{"formula": "EuZn2Sb2", "sg": "P-3m1", "case": "under 6 GPa", "xc": "LDA+U", "largest atomic spin magnetic moment [μB]": 6.747}
{"formula": "SnGeSi4N8", "sg": "Pm", "case": "-1% biaxial strain in the (001) plane", "xc": "DFT-PBEsol", "m_e* [m_0]": 0.44}
{"formula": "HgSiO3", "sg": "R32", "xc": "SevenNet-l3i5 (machine-learned potential)", "heat of formation [eV per atom]": -1.4}
{"formula": "KNa2Cl3", "sg": "Immm", "case": "[100] axis strained uniaxially by +1%", "xc": "LDA (VWN)", "calculated minimum vertical band gap [eV]": 4.645}
{"formula": "NbZrTiN3", "sg": "P3m1", "xc": "PET-OMat-S (machine-learned potential)", "incompressibility [GPa]": 265}
{"formula": "Na3Mn2FeO6", "sg": "P-1", "xc": "PBE+U", "magnetic moment per atom [μ_B/atom]": 0.0}
{"formula": "Ta5CrC3N3", "sg": "Imm2", "xc": "PET-OMat-S (machine-learned potential)", "lowest Γ-point phonon frequency excluding acoustic modes (imaginary reported as negative) [1/cm]": 88.76}
{"formula": "MnZn2O3", "sg": "Cm", "case": "on the lattice of CoZn2O3", "xc": "DFT (LDA)", "calculated energy band gap [eV]": 0.0}